formula	symmetry	method	result
RbHg₅Br₁₁	C2/m	r2SCAN+rVV10	Vzz(Rb) -3.39 ×10²¹ V/m²; electric field gradient asymmetry η at the rubidium nucleus 0.57; modulus of the rubidium nuclear quadrupole coupling e²Qq/h 10.9 MHz; highest-frequency Rb NQR line 5.76 MHz
YbMg2Cu9	P63/mmc	r2SCAN	Fermi-level DOS projected onto Yb 5d orbitals (per eV per Yb atom) 0.70; Fermi-level DOS projected onto Yb 4f orbitals (per eV per Yb atom) 0.83; Fermi-level DOS projected onto Cu 3d orbitals (per eV per Cu atom) 0.094
Cs₂U₂O₅F₂	C2/m	r2SCAN+U	minimum uranium–oxygen bond distance d_min 1.90 Å; minimum uranium–fluorine bond distance d_min 2.18 Å; minimum cesium–oxygen bond distance d_min 2.91 Å
YPtZn₃	Cmcm	r2SCAN	reflectance at 450 nm 44 %; reflectance at 550 nm 67 %; reflectance at 633 nm 74 %; reflectance at 650 nm 75 %